DFT results

crystal	space group	case	method	remark	result
Co₂FeGe	P4/mmm	-	MACE-MPA-0 (machine-learned potential)	-	highest zone-centre vibration of the computed cell 275.1 cm⁻¹
InNaRb₂ICl₃	Pm	-	PBEsol	-	mean electronic relative permittivity 3.128; long-wavelength refractive index (mean over directions) 1.769
WFeMo₈	P-1	-	HSE06	not the ground state	formation energy 0.07 eV/atom
Mo₃Nb₂Ta	P2/m	-	HSEsol	-	computed band gap 0.00 eV
ZrNiF₆	Fm-3m	(001) plane strained biaxially by +1.5%, remaining dimensions unchanged	PET-OMat-S (machine-learned potential)	without LO-TO splitting	highest zone-center phonon frequency 629 cm-1
Sn₇C	P-43m	-	PBEsol	-	volume 29.3 Å³/atom
PbCdGeO₄	Pmc2₁	biaxial ε_∥ = +1.6%, (100) plane	r²SCAN	-	density of states within about 0.4 eV of the Fermi level 0.102 states/eV per atom; energy relative to the unstrained cell 2.823 meV/atom; mean in-plane stress, positive in tension 2.021 GPa
Ni₄Ti₂ZrHfGe₄	Pm	under +1.12% shear between [010] and [001]	r²SCAN	-	energy relative to the unstrained cell 0.565 meV/atom; shear stress 1.030 GPa